compound	symmetry	case	method	remark	density of states within about 0.2 eV of the Fermi level [states/eV per atom]
Ni2SnSb	P-6m2	(11-20) surface plane, 3.9 Å film	HSE06	doubtful	0.328
Y8Ti	I4/mmm	(101) surface plane, 8.8 Å film	HSE06	-	1.184